Simulation summary

| Formula | Space group | Theory | Bulk modulus B [GPa] |
|---|---|---|---|
| Hf1 La1 Pt2 Sc1 | No. 22 | PET-OMat-S (machine-learned potential) | 103 |
| Si5Ge4Sn | C2 | GFN1-xTB (tight binding) | 79 |
| Zn6Hg2S6TeSe | Imm2 | Stillinger-Weber (force field) | 76 |
| YInO3 | Pnma | DFT (PBEsol) | 157 |
| Mo1 Ta2 W1 | No. 99 | EAM (force field) | 232 |
| Cu1 Ru4 Zr5 | No. 123 | MACE-MPA-0 (machine-learned potential) | 163 |
| La2PtNiZn4 | Amm2 | PET-OMat-S (machine-learned potential) | 70 |
| Ru4 V5 W1 | No. 123 | SevenNet-l3i5 (machine-learned potential) | 268 |